Calculated properties

formula & space group & case & method & result & observed \\
\hline
B2 CoGa & Pm$\bar{3}$m & -1.6% uniaxial strain parallel to [111] & r2SCAN & average DOS within approximately ±0.2 eV of the Fermi level 0.510 states/eV per atom; Fermi velocity averaged over the Fermi surface 2.649 10⁵ m/s; strain energy 2.532 meV per atom; uniaxial normal stress (compression negative) -5.404 GPa & - \\
tetragonal Ba2 O6 Ti1 Zr1 & P4/mmm & +1% isotropic strain within the (001) plane & rigid-ion Morse (force field) & strain energy 2.774 meV per atom; mean in-plane normal stress in the tension-positive convention 3.165 GPa & - \\
trigonal Al10 Nb1 W1 & P312 & - & MACE-MPA-0 (machine-learned potential) & lowest zone-center optical phonon frequency (negative if imaginary) 112.7 cm⁻¹ & - \\
rock-salt SrTe & Fm-3m & +2% uniaxial strain along [111] & PBE & lowest zone-center optical phonon frequency (negative if imaginary) 108.2 cm⁻¹; direction-averaged optical dielectric constant 5.923; zero-frequency electronic refractive index (directional average) 2.434; optical birefringence (extraordinary minus ordinary) 0.011 & unstrained SrTe (Fm-3m): refractive index = 2.408 (at 589 nm) \\
rhombohedral Al2 La1 O6 Sc1 & R32 & - & PBE & conduction-band effective mass 2.13 m_0 & - \\
InGaAl2Se6 & Pm & +1.5% shear strain between [001] and [010] & PBE0@PBE & calculated band-gap energy 2.45 eV & - \\
27R-SiC & - & +3% biaxial strain in (0001), no Poisson relaxation & GFN1-xTB (tight binding) & directionally averaged hole effective mass (harmonic mean) 0.763 m_0; strain energy 31.03 meV per atom; mean in-plane normal stress in the tension-positive convention 13.76 GPa & SiC (6H, P63mc): hole mass = 1 m_e (p-type, Hall measurements) \\
Li4SrS2Br2 & P4/mmm & - & PW91 & conduction-band effective mass 0.66 m_0 & - \\